Computed values

r2SCAN-D4/SMD//B3LYP-D4 run on wet chemical oxidation of the Si-Ge bond in SiGe (cluster model Si(OH)3-GeH3) by HO2⁻ in water, 3 further explicit waters, etchant at 1 mol/L, multistep oxidation (remark: this method missed its lab check; the change with temperature is unreliable; ωB97M-V's barriers for Ge and SiGe are far above those from measured etch rates) finished: log10(k_Eyring/s⁻¹) per bond at 80 °C with 1 mol/L etchant = 6.8
HSE06 run on alpha-alumina [R-3c, rhombohedral], Fe substituting for Al, charge +1, spin 1, about C1 symmetry, nucleus: O with 3 Al at 1.89 to 2.01 Å and 1 Fe at 1.91 Å, 1.91 Å from the atom with the most spin finished: oxygen-17 hyperfine interaction tensor eigenvalue closest to zero = -3.21 MHz, ¹⁷O HFC principal value Aii (second largest in magnitude) = -4.28 MHz, ¹⁷O A-tensor eigenvalue of largest magnitude = 6.60 MHz, A_iso^core(¹⁷O) = -1.40 MHz
r2SCAN+rVV10 run on short-circuited capacitor of tetragonal P4mm KNbO3(001) with VN(001) electrodes, 17 cation planes thick, ending in KO, rock-salt VN strained to fit the film, abrupt single-domain model, polarity named as it started (remark: not checked against measurements) finished: avg. out-of-plane polar cation–anion offset (bulk) = 0.14 angstrom
ωB97X-D3(BJ) run on gaseous ZrCl2(OH)⁻, singlet, anion of: dichloro(hydroxo)zirconium finished: vibrational zero-point energy = 0.368 eV, lowest harmonic frequency = 74 cm-1, harmonic wavenumber of the highest-frequency mode = 3834 cm-1